[r2SCAN] orthorhombic Pd2Pt3In (space group Fddd): formation energy per atom = -0.3 eV per atom
[r2SCAN] orthorhombic CaPdGa2Ge (space group Imm2): formation energy per atom = -0.6 eV per atom
[r2SCAN] tetragonal TiCrAl6 (space group P4/mmm): formation energy per atom = -0.3 eV per atom
[r2SCAN] rhombohedral SrIrGa2 (space group R-3m): formation energy per atom = -0.6 eV per atom